Computed values

K2HI in P4/mmm was studied in PET-OMAD-S (machine-learned potential) (remark: doubtful: the cell and its end members may not have kept one structure), where its mixing enthalpy with respect to Fm$\bar{3}$m KI and Fm$\bar{3}$m KH equals 108.0 meV/atom.